DFT results

a shorted capacitor of wurtzite Al0.67Sc0.33N (0001) between Mo(110) electrodes, 8 cation planes thick, ordered alloy with zigzag chains of the rarer cation, bcc Mo strained to fit the film, abrupt single-domain model, with 2/3 N added for each outermost cation at its top interface, polarized toward the top interface
functional: LDA on r2SCAN+rVV10 geometries
remark: not checked against measurements
Φ_n(top interface) − Φ_n(stoichiometric top interface): 0.20 eV

ferroelectric o-phase (Pca21) Hf₀.₅Zr₀.₅O₂ (111) layer between two grounded Ru (0001) contacts, 6 cation planes thick, ordered alloy, hcp Ru strained to fit the film, abrupt single-domain model, polarization counted from cubic fluorite, with Al in place of all the outermost cations and 1/2 O removed for each outermost cation at its top interface, polarized toward the top interface
functional: RPBE on r2SCAN+rVV10 geometries
remark: not checked against measurements
Φ_n(top interface) − Φ_n(stoichiometric top interface): -0.17 eV

a shorted capacitor of polar (Pca21) Hf0.5Zr0.5O2 (001) between W(110) electrodes, 8 cation planes thick, ordered alloy, bcc W strained to fit the film, abrupt single-domain model, polarization counted from cubic fluorite, with 1/2 O removed for each outermost cation at its top interface, polarized toward the top interface
functional: PBEsol on r2SCAN+rVV10 geometries
remark: not checked against measurements
Φ_n(top interface) − Φ_n(stoichiometric top interface): -0.74 eV

short-circuited Pt/PbTiO₃/Pt heterostructure (tetragonal P4mm film, all layers (001)-oriented), 17 cation planes thick, ending in PbO, fcc Pt strained to fit the film, abrupt single-domain model, with Sr in place of all the outermost cations at its top interface, polarized away from the top interface
functional: RPBE on r2SCAN+rVV10 geometries
remark: not checked against measurements
Φ_n(top interface) − Φ_n(stoichiometric top interface): 0.24 eV